When the complex formed by a Cl atom occupying a C lattice site and a Sc atom occupying a Si lattice site in 4H-SiC (4H polytype, charge +1, spin 1/2, on the quasi-cubic site of C and the quasi-cubic site of Si, about Cs symmetry, nucleus: Cl with 3 Si at 2.24 to 2.53 Å and 1 Sc at 2.49 Å, part of the defect, 2.53 Å from the atom with the most spin) is calculated with PBEsol on HSE06 geometries (remark: the isotropic part lacks core polarization; in a test radical the isotropic part was over 25% off the all-electron value), the isotropic ³⁵Cl hyperfine coupling a is 95.5 MHz and the axial ³⁵Cl hyperfine coupling b (A∥ = a + 2b) is 1.43 MHz.
We ran DD-PBE0 on HSE06 geometries on the complex formed by a Ca atom occupying a Ga lattice site and a Cl atom occupying an O lattice site in beta-Ga2O3 [No. 12] (charge +1, spin 1/2, on the O site with 3 Ga at a mean 1.91 Å and the Ga site with 6 O at a mean 2.00 Å, about C1 symmetry, nucleus: Cl with 2 Ga at 2.24 to 2.41 Å and 1 Ca at 2.55 Å, part of the defect, 3.39 Å from the atom with the most spin) (remark: the isotropic part lacks core polarization) and found that its isotropic ³⁵Cl hyperfine coupling a is -0.35 MHz and its axial ³⁵Cl hyperfine coupling b (A∥ = a + 2b) is 0.21 MHz.
We ran HSE06 on Cl on O's site next to La on Zr's site in monoclinic ZrO2 [P21/c] (charge -1, spin 1/2, on the O site with 3 Zr at a mean 2.09 Å, about C1 symmetry, nucleus: Cl with 2 Zr at 2.46 to 2.49 Å, 2 O at 2.60 to 2.67 Å and 1 La at 2.78 Å, part of the defect, 2.49 Å from the atom with the most spin) (remark: the isotropic part lacks core polarization; in a test radical the isotropic part was over 25% off the all-electron value) and found that its isotropic ³⁵Cl hyperfine coupling a is -2.56 MHz and its axial ³⁵Cl hyperfine coupling b (A∥ = a + 2b) is -0.38 MHz.